Calculated properties

[one-shot HSE06 on r²SCAN+rVV10 orbitals and geometries] free-standing (001) slab of antipolar orthorhombic (Pbca) HfO2 with 6 cation layers, -3% biaxially strained bare slab, indexed to a 10.0 × 5.2 × 5.0 Å cell (remark: not checked against measurements): γ_surf (mean of both faces, relative to the equally strained crystal) = 1.8 J m-2, excess energy over the strain-free bulk monoclinic polymorph (P21/c) = 627.1 meV per cation, relative energy of the identically strained bulk counterpart (unstrained monoclinic P21/c bulk taken as zero) = 160.2 meV per cation
[one-shot HSE06 on r²SCAN+rVV10 orbitals and geometries] a free-standing (001) film of 6 cation layers cut from anatase (I41/amd) TiO2, 2×2 cell, with 3 NH3 taken up on each face per 57 Å² cell (remark: not checked against measurements): γ_surf (mean of both faces, relative to the crystal and free NH3 at 0 K) = 0.5 J m-2, ΔE_ads per NH3 vs. the bare slab (exothermic if negative) = -0.734 eV